Calculated properties

r2SCAN+rVV10 predicts that an orthorhombic Ag2BaSnS4(010)/cubic GaAs(111)B stack has a work of separation of 0.628 J/m², a shortest distance across of 2.25 Å and an interface dipole of -0.252 eV.
r2SCAN+rVV10 gives C2/m Lu2Si2O7(010) on P42/mnm GeO2(100), fit 2 a work of separation of 0.491 J/m², a shortest distance across of 2.34 Å and an interface dipole of -0.519 eV.
r2SCAN+rVV10 gives R-3 ZnSnF6(01-12) on P42/mnm SnO2(101) a work of separation of 1.49 J/m², a shortest distance across of 1.98 Å and an interface dipole of 2.08 eV.
r2SCAN+rVV10 gives a cubic LaMg(110)/rhombohedral InSe(0001) stack, fit 2 (remark: this method failed a lab check: work of separation) a work of separation of 1.57 J/m².